Calculated properties

crystal & system & theory & remark & formation energy with the Fermi level at midgap [eV] & preferred defect charge q with the electron chemical potential at mid-gap [e] \\
\hline
bixbyite Dy$_2$O$_3$ & K$_{\mathrm{Dy}}$, Wyckoff site 8a, coordination number 6 with O ligands, mean distance 2.28 Å, each chemical potential equal to the energy per atom of the pure element & r2SCAN with HSE06 band edges & the guest's 4f shell is frozen; not checked against measurements & 6.83 & -2 \\